DFT results

compound & symmetry & case & functional & remark & result \\
\hline
Rh vacancy on Rh-terminated Pnma Rh2Si(100) & - & unreconstructed surface, lowest-energy termination & r2SCAN + transition-state theory with r2SCAN vibrations & this method missed its lab check on pure metals' adatoms; a lower form of the defect may exist & log10 of the defect diffusivity along [010] in cm²/s at 300 °C -7.2; log10 of the surface-layer thickness–diffusivity product for mass transport (δD, cm^3 s^-1), 100 °C, along [010], at exact stoichiometry -20.5; log10 of the surface-layer thickness–diffusivity product for mass transport (δD, cm^3 s^-1), 300 °C, along [010], at exact stoichiometry -17.2; log10 of the surface-layer thickness–diffusivity product for mass transport (δD, cm^3 s^-1), 400 °C, along [010], at exact stoichiometry -16.3 \\
niobium disilicide & P6_222 & Nb–vacancy pair on the Si sublattice & PBEsol + transition-state theory with r2SCAN vibrations & the same calculation in r2SCAN missed its lab check on diffusion in compounds; a lower path may exist & log10 of the basal-plane defect diffusion coefficient in cm²/s at 300 °C -21.4 \\
AlAu & P2_1/m & Au–vacancy pair on the Al sublattice, cell_angle_beta 92 & RPBE + transition-state theory with r2SCAN vibrations & the same calculation in r2SCAN missed its lab check on diffusion in compounds; a lower path may exist & log D_defect (D in cm²/s, base 10) at 300 °C across (001) -9.0 \\
vacancy left by removing one Ni atom from the Al/Ni-terminated (211) surface of CsCl-type NiAl & - & ideal, unreconstructed surface & PBEsol + transition-state theory with r2SCAN vibrations & the same calculation in r2SCAN missed its lab check on pure metals' adatoms; a lower path may exist & log10 D of the defect itself, not weighted by its concentration, in cm²/s at 300 °C across [01-1] -20.9; common logarithm of the surface mass-transport product δD (cm³/s) across [01-1] in stoichiometric material at 100 °C -42.3; common logarithm of the surface mass-transport product δD (cm³/s) across [01-1] in stoichiometric material at 300 °C -30.2; common logarithm of the surface mass-transport product δD (cm³/s) across [01-1] in stoichiometric material at 400 °C -26.9 \\
Al3Ir & P63/mmc & Ir on Al's site paired with one Al vacancy & r2SCAN + transition-state theory with r2SCAN vibrations & this method missed its lab check on diffusion in compounds; a lower path may exist; a lower form of the defect may exist; the crystal distorts easily, so it may depend on the cell & log10 of the basal-plane defect diffusion coefficient in cm²/s at 300 °C -12.9 \\
rhodium silicide & P2_13 & Si self-interstitial & r2SCAN + transition-state theory with r2SCAN vibrations & this method missed its lab check on diffusion in compounds; its lowest form is Si on Rh's site plus Rh interstitial & log₁₀ of the defect's own diffusivity (cm²/s, not multiplied by defect concentration) at 300 °C -7.4 \\
tantalum disilicide & P6_222 & Si–vacancy pair on the Ta sublattice & RPBE + transition-state theory with r2SCAN vibrations & the same calculation in r2SCAN missed its lab check on diffusion in compounds; a lower path may exist & log10 of the defect diffusion coefficient along the c axis in cm²/s at 300 °C -38.0 \\
Mo3Si & Pm-3n & interstitial Si & RPBE + transition-state theory with an assumed prefactor & the same calculation in r2SCAN missed its lab check on diffusion in compounds; its lowest form is Si on Mo's site plus Mo interstitial; a lower path may exist; the path's top is no true saddle, so the barrier is a little low & log₁₀ of the defect's own diffusivity (cm²/s, not multiplied by defect concentration) at 300 °C -6.9 \\
LuAl2 & Fd-3m & paired Al and Lu vacancies & RPBE + transition-state theory with r2SCAN vibrations & the same calculation in r2SCAN missed its lab check on diffusion in compounds & log₁₀ of the defect's own diffusivity (cm²/s, not multiplied by defect concentration) at 300 °C -8.6 \\
rhodium aluminide & Pm-3m & Rh-site vacancy & RPBE + transition-state theory with r2SCAN vibrations & the same calculation in r2SCAN missed its lab check on diffusion in compounds & log₁₀ of the defect's own diffusivity (cm²/s, not multiplied by defect concentration) at 300 °C -27.9 \\
vacancy left by removing one Si atom from the Ru/Si-terminated (211) surface of CsCl-type RuSi & - & ideal, unreconstructed surface & PBEsol + transition-state theory with r2SCAN vibrations & the same calculation in r2SCAN missed its lab check on pure metals' adatoms; this ideal face wouldn't be stable in equilibrium & log10 of the defect diffusivity along [01-1] in cm²/s at 300 °C -14.1; log10 of the surface-layer thickness–diffusivity product for mass transport (δD, cm^3 s^-1), 100 °C, along [01-1], at exact stoichiometry -55.4; log10 of the surface-layer thickness–diffusivity product for mass transport (δD, cm^3 s^-1), 300 °C, along [01-1], at exact stoichiometry -39.7; log10 of the surface-layer thickness–diffusivity product for mass transport (δD, cm^3 s^-1), 400 °C, along [01-1], at exact stoichiometry -35.3 \\
Al vacancy on Al-terminated θ-CuAl2(211) & - & unreconstructed surface, lowest-energy termination & RPBE + transition-state theory with r2SCAN vibrations & the same calculation in r2SCAN missed its lab check on pure metals' adatoms; this ideal face wouldn't be stable in equilibrium & log10 of the defect diffusivity along [-111] in cm²/s at 300 °C -5.3; log10 of the surface-layer thickness–diffusivity product for mass transport (δD, cm^3 s^-1), 100 °C, along [-111], at exact stoichiometry -19.9; log10 of the surface-layer thickness–diffusivity product for mass transport (δD, cm^3 s^-1), 300 °C, along [-111], at exact stoichiometry -16.3; log10 of the surface-layer thickness–diffusivity product for mass transport (δD, cm^3 s^-1), 400 °C, along [-111], at exact stoichiometry -15.3 \\